{"formula": "Sc6GeTe3S2", "sg": "C2/m", "xc": "hybrid DFT (HSE06)", "calculated energy gap including spin-orbit interaction [eV]": 0.00}
{"formula": "Hf2Pt3Au3", "sg": "R32", "xc": "DFT (r2SCAN)", "calculated energy gap including spin-orbit interaction [eV]": 0.00}
{"formula": "Yb2Ni12P7", "sg": "P-6", "xc": "DFT (r2SCAN)", "calculated energy gap including spin-orbit interaction [eV]": 0.00, "observed": "band gap = 0 eV (Zr2Fe12P7 type, a metal, no gap)"}
{"formula": "V3Co2Pt3", "sg": "Pmmm", "xc": "DFT (r2SCAN)", "calculated energy gap including spin-orbit interaction [eV]": 0.00}
{"formula": "Ca2Pd4GaSn3", "sg": "P-4m2", "xc": "DFT (r2SCAN)", "calculated energy gap including spin-orbit interaction [eV]": 0.00}
{"formula": "Ta3Ag", "sg": "Cmmm", "xc": "DFT (r2SCAN)", "calculated energy gap including spin-orbit interaction [eV]": 0.00}
{"formula": "LaGaBiSb", "sg": "C2221", "xc": "hybrid DFT (HSE06)", "calculated energy gap including spin-orbit interaction [eV]": 0.00}
{"formula": "RaMgAs2", "sg": "Fmm2", "xc": "hybrid DFT (HSE06)", "calculated energy gap including spin-orbit interaction [eV]": 0.06}
{"formula": "Mg4Bi2N", "sg": "I4/mmm", "xc": "DFT (r2SCAN)", "calculated energy gap including spin-orbit interaction [eV]": 0.00}
{"formula": "Bi3Te2S", "sg": "P-3m1", "xc": "hybrid DFT (HSE06)", "calculated energy gap including spin-orbit interaction [eV]": 0.00}
{"formula": "V12GaSn3", "sg": "Pmmm", "xc": "DFT (r2SCAN)", "calculated energy gap including spin-orbit interaction [eV]": 0.00}
{"formula": "Ag5Au5Zn2", "sg": "C2/m", "xc": "DFT (r2SCAN)", "calculated energy gap including spin-orbit interaction [eV]": 0.00}
{"formula": "In3Sn2Bi", "sg": "P21/m", "xc": "hybrid DFT (HSE06)", "calculated energy gap including spin-orbit interaction [eV]": 0.00}
{"formula": "Pd6BiTe", "sg": "P4/mmm", "xc": "DFT (r2SCAN)", "calculated energy gap including spin-orbit interaction [eV]": 0.00}
{"formula": "Au5In2Al", "sg": "Cm", "xc": "DFT (r2SCAN)", "calculated energy gap including spin-orbit interaction [eV]": 0.00}
{"formula": "Hf3Ni8Ga", "sg": "R3m", "xc": "DFT (r2SCAN)", "calculated energy gap including spin-orbit interaction [eV]": 0.00}